HfTi2N3 (hafnium titanium nitride) (#139), (110) surface plane, 6.5 Å film by WC (remark: doubtful: it includes the strain energy of another functional's geometry) => surface energy 1.60 J/m²